an isolated system of one neutral silver atom and one neutral iodine atom (lowest electronic state found, the interaction energy over the bare nuclei's repulsion) was studied in scalar-relativistic r²SCAN (remark: not checked against measurements), where its ratio of the interatomic potential to the unscreened nuclear Coulomb repulsion at 0.8 Å equals 0.0156, its ratio of the interatomic potential to the unscreened nuclear Coulomb repulsion at 0.9 Å equals 0.0112, its ratio of the interatomic potential to the unscreened nuclear Coulomb repulsion at 1 Å equals 0.00788, its ratio of the interatomic potential to the unscreened nuclear Coulomb repulsion at 1.1 Å equals 0.00547, its ratio of the interatomic potential to the unscreened nuclear Coulomb repulsion at 1.2 Å equals 0.00378 and its ratio of the interatomic potential to the unscreened nuclear Coulomb repulsion at 1.3 Å equals 0.00261.